- InGaZnO4 (amorphous, quench rate = 3 K/ps), O atom (of those within 4 Å) whose 1s level changes most at interstitial H (charge -1): DFT-r2SCAN (remark: such values missed their lab check; a learned potential made the glass; most sites include a lasting rearrangement of the glass; most sites probably have a lower form) ¹⁷O C_Q magnitude (mean of the 4 sites with 1 In and 2 Ga neighbors) 5.05 MHz, size of the quadrupole coupling C_Q of ¹⁷O (mean over the 3 sites where it's bonded to 1 In, 1 Ga and 1 Zn) 4.61 MHz, size of the quadrupole coupling C_Q of ¹⁷O (mean over the 3 sites where it's bonded to 1 In, 1 Ga and 2 Zn) 3.06 MHz